| crystal | case | theory | remark | segregation energy from interstitial solution in bulk tungsten to the energetically most favourable site (negative if bound) [eV] |
|---|---|---|---|---|
| W Σ5 (001) twist GB (bcc) with B | solute coverage of one atom per 1.00 nm² | RPBE | the same calculation in r2SCAN missed its lab check | -4.06 |